First-principles data

Within MACE-MPA-0+D3(BJ) (machine-learned potential), Mg2ZnCd5O8 (Pm) is found to have a shear modulus (Hill average) of 23.10 GPa, a Young's modulus (Hill average) of 64.54 GPa, a highest zone-centre vibration of the computed cell of 533.3 cm⁻¹, an energy of mixing from MgZn3O4 and MgCd3O4 in the Pm structure of 5.364 meV/atom, a Poisson's ratio (Hill average) of 0.397 and a longitudinal speed of sound in a polycrystal of 4.882 km/s.

A neutral Li-on-Mg antisite (site 7 of 7) in LiMg14Sn (Amm2) (32-atom cell, from the pure elements) was studied in PBE (remark: doubtful: it includes the strain energy of another functional's geometry), where its defect formation energy equals -0.23 eV.

The (100) facet of orthorhombic RhGe (Pnma, no. 62) (8.5 Å slab) was studied in PBE, where its density of states within about 0.2 eV of the Fermi level equals 0.657 states/eV per atom.

Experimentally, PtTe2 (P-3m1) has a formation enthalpy of -14 kcal/mol, or -0.202 eV/atom (298 K). trigonal PtTe2 (P-3m1, no. 164) was studied in PBE, where its energy of formation equals -0.40 eV/atom.

Within r²SCAN+rVV10, a two-dimensional (2D) nanosheet of monoclinic ZrSe3 (P21/m, no. 11) (1L nanosheet) is found to have an electron affinity of 5.04 eV.

Within LDA, trigonal ordered TaMoS0.5Se3.5 (P3m1, no. 156) is found to have a density of states within about 0.4 eV of the Fermi level of 0.366 states/eV per atom.

Within PBE+D3(BJ), a two-dimensional (2D) nanosheet of orthorhombic ZnSn3O4 (Pmm2, no. 25) (N = 2 layers) (remark: doubtful) is found to have an ionization energy of 3.99 eV.

trigonal MoW2SnS8 (P3m1, no. 156) was studied in PBE, where its density of states within about 0.4 eV of the Fermi level equals 0.087 states/eV per atom.

Within PET-MAD-S 1.6 (machine-learned potential), orthorhombic SnCuAg2 (Pmmn, no. 59) is found to have a bulk modulus of 90 GPa.

Within PBE, cubic SnCo2V (Fm-3m, no. 225) (remark: doubtful) is found to have a density of states within about 0.4 eV of the Fermi level of 0.903 states/eV per atom and a spin polarisation near the Fermi level of 50.25 %.

tetragonal Zn6Te4SSe (P-4m2, no. 115) was studied in PET-OMAD-S (machine-learned potential), where its elastic constant C44 equals 34.04 GPa, its highest zone-centre vibration of the computed cell equals 273.6 cm⁻¹ and its energy of mixing from Zn6S5Se and Zn6Te5Se in the P-4m2 structure equals 25.26 meV/atom.

Experimentally, the (110) surface of GaAs (F-43m) has a surface energy of 0.86 J/m² (zinc-blende, (110) face). Within PBEsol, the (110) facet of zinc-blende GaAs (16.1 Å slab) is found to have a surface energy of 0.69 J/m2.

Within PBE, the (110) facet of tetragonal AgNiMn2 (P4/mmm, no. 123) (6.1 Å slab) is found to have a largest spin moment on one atom of 3.784 μB.

The (100) surface of Ir4Pd (C2/m) (7.9 Å film) was studied in PET-OMat-S (machine-learned potential), where its surface energy equals 2.43 J/m2.

Neutral V_Ti in hcp Ti (36-atom simulation cell) was studied in r2SCAN, where its density of states within about 0.4 eV of the Fermi level equals 1.112 states/eV per atom.

Within PBE, Ag substituting for Cu in Cu (Fm-3m) (1 in 27) is found to have a density of states within about 0.4 eV of the Fermi level of 0.285 states/eV per atom.